Formula, Symmetry, Case, Theory, Result
TiSnS4, P3m1, +1% biaxial strain in the (0001) plane, MACE-MPA-0+D3(BJ) (machine-learned potential), strain energy 2.129 meV/atom; average in-plane stress (tensile positive) 1.617 GPa
HfZr3O8, C2/m, -3% uniaxial strain along [010], CHGNet 0.3.0 (machine-learned potential), strain energy 10.37 meV/atom; stress along the uniaxial loading direction (positive for tension) -8.413 GPa